Simulation summary

La2GeBr2 in P-3m1; LDA (VWN) (remark: doubtful: the gap is so narrow that the bands may be inverted); m_e* 0.28 m0